DFT results

Formula & Space group & System & Theory & Result \\
\hline
aluminum orthoborate & C2/m & - & HSE06 & calculated lowest direct bandgap 8.46 eV \\
YTiN & P3̄ & - & r2SCAN & crystallographic density D_x 5.01 g cm⁻³; energy relative to competing phases 84 meV per atom; cohesion energy 5.83 eV/atom; density of states at the Fermi level 0.57 per eV per atom \\
CoTi₂WN₅ & C2/m & - & r2SCAN & V/N 10 Å³/atom \\
ordered Ba₀.₄Ca₀.₆O & P3 & - & r2SCAN & calculated lowest direct bandgap 2.17 eV \\
CaIr2As2 & I4/mmm & - & r2SCAN & ΔH_f -0.6 eV/atom \\
Mn₄GaGe & P4/nmm & (0 0 1) facet & r2SCAN & surface energy per unit area 1.5 J m⁻² \\
Nb₃Ge₅ & P4̄2₁m & - & r2SCAN & magnetization M 0.0 μB/atom \\
Ti₂Si & I4/mcm & (2 0 1) facet & r2SCAN & surface energy per unit area 2.5 J m⁻² \\